* amorphous In-Ga-Zn oxide (In:Ga:Zn = 4:2:3), In atom (with a share of the trapped electrons; neighbours O at 2.19, 2.20, 2.24, 2.28 and 2.63 Å; nearest metal Ga at 2.78 Å; 1.84 Å from the defect) at an O vacancy (charge 0; the missing O was bonded to 2 In and 1 Ga; nearest metals Ga at 1.4 Å, In at 1.8 Å, In at 2.3 Å, Zn at 2.7 Å and Zn at 3.4 Å): r²SCAN ΔSCF (remark: not checked against measurements; a learned potential made the glass) indium 3d core-level binding energy minus its mean value in the film without defects -0.32 eV
* low-density a-InGaZnO<sub>4</sub> model with ρ = 5.24 g·cm⁻³, In atom (with a share of the trapped electrons; neighbours O at 2.11, 2.12, 2.15 and 2.42 Å; nearest metal Zn at 2.73 Å; 1.71 Å from the defect) at an O vacancy (charge 0; the missing O was bonded to 2 In and 2 Zn; nearest metals In at 1.7 Å, Zn at 1.9 Å, In at 2.1 Å, Zn at 2.1 Å and Ga at 3.4 Å): r²SCAN ΔSCF (remark: not checked against measurements; a learned potential made the glass) indium 3d core-level binding energy minus its mean value in the film without defects -0.70 eV
* a-InGaZnO (In:Ga:Zn = 2:1:2), In atom (neighbours O at 2.05, 2.11, 2.16 and 2.19 Å; H at 1.87 Å; nearest metal Zn at 3.07 Å; 1.87 Å from the defect) at an O vacancy holding two H (charge 0; as two H on metals; the missing O was bonded to 3 In and 1 Ga; nearest metals Ga at 1.9 Å, In at 2.3 Å, In at 2.6 Å, In at 2.6 Å and Ga at 3.3 Å): r²SCAN ΔSCF (remark: not checked against measurements; a learned potential made the glass) indium 3d core-level binding energy minus its mean value in the film without defects -0.13 eV
* a-InGaZnO (In:Ga:Zn = 10:1:1), In atom (neighbours O at 2.00, 2.06, 2.11 and 2.23 Å; nearest metal In at 3.28 Å; 2.29 Å from the defect) at an O vacancy (charge +2; the missing O was bonded to 4 In; nearest metals In at 2.1 Å, In at 2.3 Å, In at 2.7 Å, In at 2.9 Å and In at 3.2 Å): r²SCAN ΔSCF (remark: not checked against measurements; a learned potential made the glass; without the cell's charged background, about 0.2 eV higher per unit of positive charge) indium 3d core-level binding energy minus its mean value in the film without defects 0.59 eV
* amorphous In2O3, In atom (with a share of the trapped electrons; neighbours O at 2.18, 2.22, 2.24, 2.32 and 2.36 Å; nearest metal In at 2.90 Å; 6.36 Å from the defect) at interstitial H (charge -1; as a hydroxyl; nearest metals In at 2.7 Å, In at 2.9 Å, In at 2.9 Å, In at 3.0 Å and In at 3.2 Å): HSE06 ΔSCF on r²SCAN geometries (remark: not checked against measurements; a learned potential made the glass; the structure isn't a minimum in HSE06; it may ionize in a larger cell; metals trap two of the electrons, and in HSE06 such forms are almost never as stable as charge +1; includes a lasting rearrangement of the glass; without the cell's charged background, about 0.2 eV higher per unit of positive charge) indium 3d core-level binding energy minus its mean value in the film without defects -0.31 eV
* a-InGaZnO (In:Ga:Zn = 3:1:1), In atom (neighbours O at 2.07, 2.14, 2.15, 2.29 and 2.38 Å; H at 1.89 Å; nearest metal Zn at 2.93 Å; 1.89 Å from the defect) at interstitial H (charge -1; as H on metal; nearest metals In at 1.9 Å, In at 2.0 Å, In at 2.7 Å, Zn at 2.9 Å and In at 3.2 Å): HSE06 ΔSCF on r²SCAN geometries (remark: not checked against measurements; a learned potential made the glass; usually not the lowest form at this charge; includes a lasting rearrangement of the glass; without the cell's charged background, about 0.2 eV higher per unit of positive charge) indium 3d core-level binding energy minus its mean value in the film without defects -0.16 eV
* a-InGaO (In:Ga = 1:1), In atom (neighbours O at 2.03, 2.07, 2.09, 2.16 and 2.25 Å; nearest metal In at 3.15 Å; 2.83 Å from the defect) at interstitial H (charge +1; as a hydroxyl; nearest metals In at 2.6 Å, Ga at 2.8 Å, In at 2.8 Å, Ga at 3.0 Å and Ga at 3.0 Å): r²SCAN ΔSCF (remark: not checked against measurements; a learned potential made the glass; without the cell's charged background, about 0.2 eV higher per unit of positive charge) indium 3d core-level binding energy minus its mean value in the film without defects 0.42 eV
* a-InGaZnO (In:Ga:Zn = 4:1:1), In atom (with a share of the trapped electrons; neighbours O at 2.12, 2.16, 2.22 and 2.35 Å; nearest metal In at 2.86 Å; 1.89 Å from the defect) at an O vacancy (charge 0; the missing O was bonded to 3 In; nearest metals In at 1.5 Å, In at 1.9 Å, In at 2.9 Å, In at 3.5 Å and In at 3.7 Å): r²SCAN ΔSCF (remark: not checked against measurements; a learned potential made the glass; the structure isn't a minimum in HSE06) indium 3d core-level binding energy minus its mean value in the film without defects -0.17 eV
* a-InGaZnO (In:Ga:Zn = 3:1:2), In atom (neighbours O at 2.05, 2.06, 2.09, 2.21 and 2.31 Å; nearest metal Zn at 3.14 Å), defect-free, quenched sample 5: HSE06 ΔSCF on r²SCAN geometries (remark: not checked against measurements; a learned potential made the glass) indium 3d core-level binding energy minus its mean value in the film without defects -0.15 eV
* a-InGaZnO (In:Ga:Zn = 2:1:1), In atom (neighbours O at 2.13, 2.20, 2.22, 2.33 and 2.34 Å; H at 1.75 Å; nearest metal Zn at 3.03 Å; 1.75 Å from the defect) at interstitial H (charge -1; as H on metal; nearest metals In at 1.8 Å, Ga at 2.6 Å, Zn at 2.7 Å, Zn at 2.7 Å and In at 2.7 Å): LAK ΔSCF on r²SCAN geometries (remark: not checked against measurements; a learned potential made the glass; usually not the lowest form at this charge; includes a lasting rearrangement of the glass; without the cell's charged background, about 0.2 eV higher per unit of positive charge) indium 3d core-level binding energy minus its mean value in the film without defects -0.26 eV
* a-InGaZnO (In:Ga:Zn = 1:1:2), In atom (with a share of the trapped electrons; neighbours O at 2.07, 2.27, 2.28 and 2.32 Å; nearest metal Zn at 2.56 Å; 1.97 Å from the defect) at an O vacancy holding one H (charge -1; as H on metal; the missing O was bonded to 1 In and 2 Zn; nearest metals Zn at 1.6 Å, Zn at 1.9 Å, In at 2.0 Å, Zn at 3.0 Å and Zn at 3.1 Å): r²SCAN ΔSCF (remark: not checked against measurements; a learned potential made the glass; it may ionize in a larger cell; metals trap two of the electrons, and in HSE06 such forms are almost never as stable as charge +1; without the cell's charged background, about 0.2 eV higher per unit of positive charge) indium 3d core-level binding energy minus its mean value in the film without defects -0.72 eV
* non-crystalline HfO<sub>2</sub> layer over a non-crystalline In<sub>3</sub>GaZn<sub>2</sub>O<sub>8</sub> underlayer, In atom (bonded to 5 O at 2.06 to 2.16 Å; 2.6 Å from the defect's centre; 3.2 Å into the amorphous In3GaZn2O8 from the interface) at N on O's site with added H (charge +2; 1.6 Å into the amorphous In3GaZn2O8 from the interface) in a stack: HSE06 ΔSCF (remark: atoms' shifts narrowly missed their lab check; one small model of the interface; includes a wider rearrangement of the stack; a lower structure may be missing) ΔBE (In 3d, same atom, with defect minus without) 0.57 eV